Compound	Symmetry	System	Theory	Remark	Result
α-Al2O3	R-3c	Cl on O's site next to F on O's site, charge -1, spin 1/2, about C1 symmetry, nucleus: Al with 1 F at 1.80 Å, 2 O at 1.87 to 1.94 Å and 1 Cl at 2.43 Å, part of the defect and with the most spin	DD-PBE0 on HSE06 geometries	this charge is never the stable one; the isotropic part lacks core polarization	²⁷Al Fermi contact coupling A_iso 7.34 MHz; axial part b of the aluminum-27 hyperfine interaction (A∥ = A_iso + 2b) 45.5 MHz
interstitial Cl in amorphous In-Ga-Zn oxide (In:Ga:Zn = 2:1:2)	-	at a site where it rests at charge -1 as a chloride ion, with Cl bonded to Zn at 2.36 Å, Zn at 2.46 Å, In at 2.64 Å, Fermi level at the conduction band minimum, against ½Cl2	r²SCAN	a learned potential made the glass; not checked against measurements; one site in one model	defect formation energy, q = -1 -0.39 eV
Ga₂O₃ in the amorphous phase	-	Ga atom (neighbours O at 1.89, 1.92, 1.93 and 2.17 Å; H at 1.59 Å; nearest metal Ga at 2.93 Å; 1.59 Å from the defect) at an O vacancy holding one H (charge -1; as H on metal; the missing O was bonded to 3 Ga; nearest metals Ga at 1.4 Å, Ga at 1.5 Å, Ga at 2.6 Å, Ga at 2.8 Å and Ga at 3.4 Å)	HSE06 on r2SCAN geometries	such values missed their lab check; a learned potential made the glass; the structure isn't a minimum in HSE06; metals trap two of the electrons	nuclear quadrupole coupling constant C_Q of ⁷¹Ga 40.1 MHz; asymmetry parameter η of the electric field gradient tensor 0.80
aqueous Ge(SiH₃)₃-OH + F⁻ reaction (Ge–O cleavage, SiGe cluster model)	-	1 M etchant, 3 more waters treated explicitly, associative channel	PBE0-D3(BJ)/SMD//B3LYP-D4	this method missed its lab check; the change with temperature is unreliable; rough, as its top isn't a saddle	log10(k_Eyring/s⁻¹) per bond at 80 °C with 1 mol/L etchant -1.1
HfO₂/SiO₂ on a (001)-oriented silicon substrate	-	O atom (bonded to 3 Hf at 2.04 to 2.16 Å; 2.2 Å from the defect's centre; 4.5 Å into the amorphous HfO2 from the SiO2/HfO2 interface nearest the channel's lower face) at an O vacancy (charge 0; 4.5 Å into the amorphous HfO2 from the SiO2/HfO2 interface nearest the channel's upper face) in a stack	HSE06 ΔSCF	atoms' shifts narrowly missed their lab check; one small model of the interface	E_B(O 1s, with defect) − E_B(O 1s, same atom without defect) -0.09 eV
one H atom on free-standing graphene with a divacancy whose 4 rim atoms are replaced by O	-	-	r2SCAN+rVV10	not checked against measurements; roughly relaxed, and needn't be a minimum or a saddle	energy relative to the free atom held at the neck of the widest channel 0.93 eV
TiN(111)/o-Hf₀.₅Zr₀.₅O₂/TiN(111) capacitor with 5.6 excess O atoms/nm²	-	O atom (bonded to 1 Si at 1.86 Å, 2 Hf at 2.19 to 2.43 Å and 2 Ti at 2.42 to 2.43 Å; bonded to the added Si; 1.3 Å outside the electrode's outer plane that the polarization points towards) at Si on Ti's site (in the electrode's outer plane that the polarization points towards) in a stack	LAK ΔSCF on r2SCAN geometries	atoms' shifts narrowly missed their lab check; one small model of the interface; the oxide has a head-to-head domain wall	E_B(O 1s, with defect) − E_B(O 1s, same atom without defect) 0.45 eV
aqueous HF-assisted peracetic acid oxidation of the Si-Si bond of SiH₂F-SiH₃, a cluster model for silicon	-	3 extra explicit H2O, preassociated etchant at 1 mol/L, multistep oxidation	LC-ωPBE-D3(BJ)/SMD//B3LYP-D4	this method missed its lab check	Gibbs energy of activation at 25 °C taken as the largest increase from the reactants or any preceding minimum 93.1 kJ/mol; log10(k_Eyring/s⁻¹) per bond at 25 °C with 1 mol/L pre-associated etchant -3.5
oxygen vacancy (V_O) in the vicinity of the GeO₂/Ge(110) interface	-	layer: amorphous GeO₂, distance from interface 1: 5.2 Å, bonded atoms: 2 Ge	TASK	one site in one model; shallow levels aren't counted; a charge may be bound only by the small cell	stable charge state at the Ge VBM 0.00 e; stable charge state at the Ge CBM -2 e
cubic diamond (C)	-	vacancy complexed with a Be substitutional, total magnetization (μB): 0 for q = 0, 1 for q = -1	DD-r2SCAN	such values missed their lab check	vertical PL energy, conduction band electron captured by the defect at q = 0 3.29 eV; vertical photoionization energy for electron emission from charge state -1 3.84 eV; E_em for hole capture at q = -1 (vertical, if radiative) 1.75 eV; vertical photoionisation energy for hole release from charge state 0 2.29 eV
W_i in amorphous W₃₆Si₁₄N₅₀	-	initial guess: largest voids, structure relaxed, mean across sites	r²SCAN	this method missed its lab check; a learned potential made the glass; an estimate, as the glass settled further at some sites; other atoms move most in some hops; single hops understate the barrier to diffusion	solution energy at the transition state of the lowest-barrier hop (bulk W reference) 2.44 eV
hafnium nitride (HfN)	Fm3̄m	Br at a vacancy trap on the Hf sublattice, Br coordination: 6 N + 4 Hf, incl. E_f of the Hf vacancy, μ_Br from Br₂(g), μ_Hf from elemental Hf	PBEsol on rescaled r2SCAN geometries	not checked against measurements	E_sol (no ZPE) 6.89 eV; solution energy E_sol with r²SCAN ZPE 6.92 eV
gallium arsenide (GaAs)	-	vacant Ga site complexed with an As-on-Ga antisite, total magnetization (μB): 0 for q = -1, 1 for q = -2	DD-r2SCAN	from an extrapolated curve; such barriers missed their lab check, and real ones can be far lower	classical h⁺ capture barrier (CCD curve crossing, q_initial = -2) 1.92 eV
a-InGaZnO₄ (low density, 5.53 g/cc)	-	O atom (bonded to 3 Ga; 3.15 Å from the defect) at an O vacancy with one H 4.3 Å away (charge +1; as H on metal; the missing O was bonded to 3 Ga and 1 Zn; the metals nearest to the vacant site are Ga at 2.1 Å, Zn at 2.2 Å, Ga at 2.4 Å, Ga at 2.5 Å and Ga at 3.1 Å)	r²SCAN	such values missed their lab check; a learned potential made the glass; the structure isn't a minimum in HSE06	¹⁷O quadrupolar coupling constant C_Q 5.48 MHz; asymmetry parameter η of the electric field gradient tensor 0.21
hydroxylated m-ZrO₂(1̄11) at a bridging OH coverage of 4.5 nm⁻²	-	surface O atom (bonded to H and Zr, and to Zn of the adsorbate; 0.4 Å above the adsorbate-free surface's top heavy atom) beside intact adsorbed ZnEt2, coverage = 0.75/nm2	r2SCAN ΔSCF on r2SCAN+rVV10 geometries	its lab check passed, but had no case like this; a bond of the surface opens	O 1s core-level binding energy (CLBE, from the surface's pre-adsorption vacuum level, aligned to one measured peak) 535.93 eV; XPS chemical shift of O 1s from the substrate component 1.27 eV; initial-state contribution to the O 1s core-level shift relative to the substrate peak 0.24 eV; final-state component of the O 1s CLS (referenced to the substrate line) 1.03 eV
Mo(C₆H₆)(CO)₃* dissociation into Mo(C₆H₆)(CO)₂* and CO* on H-precovered Mo(110) (11.4 H/nm²)	-	A = 1.75 nm²	harmonic transition-state theory on rev-vdW-DF2	this method missed its lab check on clean surfaces' barriers; the barrier may be too high, as the path starts above the reactants' lowest state; only an estimate, as no saddle converged; may be too fast, as any rise to the separated fragments isn't counted	log₁₀ of the forward rate constant k_f (s⁻¹) at 200 °C 4.1; log₁₀ of the forward rate constant k_f (s⁻¹) at 300 °C 5.7; log₁₀ of the forward rate constant k_f (s⁻¹) at 400 °C 6.8; log10 of the reactive sticking probability at 300 °C, assuming no blocking by the layer 0.0
one H substituting for O in amorphous SnO₂	-	site-averaged	HISS	a learned potential made the glass; not checked against measurements; leaves out levels buried in the valence band, so may be too shallow; some of its traps are shallow in r2SCAN, and may ionise in a larger cell	occupied defect Kohn–Sham eigenvalue relative to the CBM, charge -1 -1.16 eV
the reaction Al(EtCp)(CH3)* → Al(EtCp)* + CH3* on Al-terminated Ni2Al3(10-11)	-	-	optB88-vdW//rev-vdW-DF2	the same calculation in rev-vdW-DF2 missed its lab check; an adsorbate's ring lies on the surface, and has nearly left its metal; the barrier may be too low, as DFT didn't follow the whole path	forward activation barrier from the adsorbed reactant 0.40 eV
near-interfacial O vacancy in the am-Al₂O₃/ZnO(112̄0) heterostructure	-	site with 2 Al and 1 Zn neighbors in amorphous Al₂O₃, 1.3 Å away from interface 2	r²SCAN	one site in one model; shallow levels aren't counted; a lower structure may be missing	defect charge q stable over the whole ZnO bandgap 2 e
Be atom occupying an Ta site in amorphous Ta₄N₅	-	site-averaged	r²SCAN	not checked against measurements; a learned potential made the glass	substitution energy relative to bulk Be and bulk Ta 0.40 eV
4H-SiC	P63mc	B on C's site next to Mg on Si's site, 4H polytype, charge -2, spin 1/2, on the quasi-cubic site of C and the quasi-cubic site of Si, about C3v symmetry	r2SCAN on HSE06 geometries	-	summed spin population Σρ(B) 0.53 electrons; summed spin population Σρ(C) 0.25 electrons; summed spin population Σρ(Mg) 0.11 electrons; summed spin population Σρ(Si) 0.11 electrons
Ru(PF₃)₄ + HCl → RuHCl(PF₃)₄ (gas phase, oxidative addition)	-	-	transition-state theory with Eckart tunneling on ωB97M-V//ωB97X-D3(BJ)	this method missed its lab check on rates; overstated, as the saddle lies below the reactants; may be far slower at low pressure	log10 of the per-collision reaction probability at 100 °C in the high-pressure limit 0.0; log10 of the per-collision reaction probability at 200 °C in the high-pressure limit -0.1; log10 of the per-collision reaction probability at 300 °C in the high-pressure limit -0.4; log10 of the per-collision reaction probability at 400 °C in the high-pressure limit -0.8
gaseous Si(NEt2)2	-	name: bis(diethylamido)silicon	G0W0@ωB97X-D3(BJ)//ωB97X-D3(BJ)	-	binding energy of occupied level 7, counted from the highest, with levels of like energy grouped 12.8 eV; binding energy of occupied level 8, counted from the highest, with levels of like energy grouped 13.0 eV; binding energy of occupied level 9, counted from the highest, with levels of like energy grouped 13.1 eV; binding energy of occupied level 10, counted from the highest, with levels of like energy grouped 13.5 eV; binding energy of occupied level 11, counted from the highest, with levels of like energy grouped 13.9 eV; binding energy of occupied level 12, counted from the highest, with levels of like energy grouped 14.2 eV
m-HfO₂(001) on a-SiO₂	-	O atom (bonded to 1 Si at 1.64 Å and 2 Hf at 2.17 to 2.27 Å; 2.1 Å from the defect's centre; 0.1 Å into the monoclinic HfO2 from the interface) at an O vacancy (charge +2; 0.7 Å into the monoclinic HfO2 from the interface) in a stack	HSE06	one small model of the interface	q_IAO(O) in the ground state -0.87 e